Calculated properties

## monoclinic Bi3SbS3Te3 (space group Pm, no. 6)
PET-OMat-S+D3(BJ) (machine-learned potential) results
remark: without LO-TO splitting
top zone-centre optical mode: 232 cm-1

## monoclinic Ta2VFeCo2 (space group C2/m, no. 12)
r2SCAN results
average distance between Fe and its 12 nearest neighbours: 2.601 Å
average distance between Co and its 12 nearest neighbours: 2.603 Å

## orthorhombic ordered In0.25Ga0.25Al0.5P (space group Amm2, no. 38)
PBEsol results
remark: without LO-TO splitting
top zone-centre optical mode: 433 cm-1

## Mg3Hg2Te5 (space group R3m), at 1 GPa
PET-MAD-S 1.6 (machine-learned potential) results
remark: without LO-TO splitting
top zone-centre optical mode: 289 cm-1

## Ti3SnO8 (space group Immm)
MS-B86bl results
remark: doubtful: the cell and its end members may not have kept one structure
enthalpy of mixing ΔH_mix from the P42/mnm end members SnO2 and TiO2: 25.01 meV atom⁻¹

## monoclinic MgPd2Ag (space group C2/m, no. 12)
SG4 results
volume: 15.5 Å3/atom

## rhombohedral NaIrF6 (space group R-3, no. 148)
BLYP results
near-Fermi-level density of states (DOS, window half-width ≈ 0.2 eV): 0.939 states/eV per atom
spin polarisation near the Fermi level: -100 %
maximum local spin moment: 1.190 Bohr magnetons

## InAl2NP2 (space group Imm2)
AM05 results
average electron effective mass: 0.16 m_e

## tetragonal Ta2Pd (space group P4/nmm, no. 129), +1.5% [001]/[100] shear strain
EAM (force field) results
E_strain: 1.012 meV atom⁻¹
σ_shear: 1.238 GPa

## L12 ZrPt3 (space group Pm-3m, no. 221), +0.75% (001) biaxial strain
MACE-MPA-0 (machine-learned potential) results
minimum optical phonon frequency ω_min at the Γ point (imaginary modes negative): 106.0 cm-1

## rhombohedral Zn5Sn3Se8 (space group R-3m, no. 166)
HSE06 results
calculated band gap Eg: 0.00 eV

## orthorhombic CsRbSbF5 (space group Amm2, no. 38), +1.6% (100) biaxial strain
r2SCAN results
volume: 20.6 Å3/atom

## rhombohedral HIrSSe (space group R3m, no. 160)
vdW-DF2 results
minimum optical phonon frequency ω_min at the Γ point (imaginary modes negative): 186.2 cm-1

## monoclinic RbKAuAs (space group P2_1/m, no. 11)
MACE-MPA-0 (machine-learned potential) results
remark: without LO-TO splitting
top zone-centre optical mode: 201 cm-1

## tetragonal MgAg2SnTe4 (space group I-4, no. 82)
r2SCAN results
volume: 33.6 Å3/atom

## tetragonal Nb4Mn (space group I4/m, no. 87), (001)-plane biaxial strain: +3%, cell clamped out of plane
r2SCAN results
average nearest-neighbor distance: 2.749 Å
distance from niobium to the closest atom in its first coordination shell: 2.749 Å
d_max from Nb to its first coordination shell: 3.451 Å

## cubic barium hexafluoropalladate(IV) (BaPdF6) (space group Fm-3m, no. 225)
r2SCAN results
static relative permittivity: 4.5

## monoclinic BaAs2Sb (space group C2/m, no. 12)
HSE06 results
calculated direct gap Eg,dir: 1.193 eV

## orthorhombic GaAl2P3 (space group Imm2, no. 44)
HSE06 results
calculated direct gap Eg,dir: 2.631 eV

## tetragonal Sr2SH2 (space group I4/mmm, no. 139), constrained to the Ba2SH2 lattice
DD-RSH-CAM results
calculated direct gap Eg,dir: 3.871 eV

## Hf3SnO8 (space group P-43m)
PBEsol results
VRH Poisson's ratio: 0.387
polycrystalline longitudinal sound velocity: 5.638 km s⁻¹
transverse acoustic velocity vT in polycrystalline form: 2.418 km s⁻¹
elastic Debye temperature θD: 367.3 K

## CoAgTe4 (space group P2/m), at 1 GPa
BEEF-vdW results
calculated band gap Eg: 0.00 eV

## Cs2PbMnBr6 (space group P-3m1)
HSE06 results
minimum optical phonon frequency ω_min at the Γ point (imaginary modes negative): 12.49 cm-1

## Ag2Se3Mo3O16 (space group C2)
PBEsol results
remark: doubtful
directionally averaged hole effective mass (harmonic mean): 5.938 m_e